Calculated properties

TiPdS$_2$ (No. 187) / DFT-HSE06 / Debye temperature from elastic constants: 325.2 K
Rb$_2$TlAs (No. 38), in the unit cell of Cs$_2$TlAs / DFT-PBEsol / Debye temperature from elastic constants: 108.6 K